With r²SCAN+rVV10, we obtain for the etch step SF6(g) → F (on 1 Al) + SF5 (on 2 Ru), where the SF5 is held only through its F, with no bond from its S to the surface (SF6 breaking its S-F bond) on RuAl (110) surface, no adsorbates (surface area of 1.00 nm² per cell) (remark: r2SCAN+rVV10's magnetism here may be an artefact) a fluorine-sulfur distance in the transition-state geometry, for the bond that breaks of 1.63 Å and a lower bound on the magnitude of the transition-state imaginary frequency of 458 1/cm.
Calculations on the etch step SF6(g) → F (on 1 Pd) + F (on 3 Pd) + SF4 (on 1 Pd), where the SF4 is held only through its F, with no bond from its S to the surface (SF6 breaking its S-F bond) on Pd(111) at zero adsorbate coverage (surface area of 1.05 nm² per cell) with r²SCAN+rVV10 (remark: r2SCAN+rVV10's magnetism here may be an artefact) yield a fluorine-sulfur distance in the transition-state geometry, for the bond that breaks of 1.94 Å and a lower bound on the magnitude of the transition-state imaginary frequency of 278 1/cm.